formula, case, functional, remark, q (stable for all EF in the bixbyite In2O3 gap) [e]
V_O near the interface of an amorphous Al2O3 layer on bixbyite In2O3(001), "within non-crystalline Al2O3, 5.2 Å from interface no. 1", DFT-r2SCAN, one site in one model; shallow levels aren't counted; a nearby site is lower; a lower state of another sort isn't counted; a lower structure may be missing, 2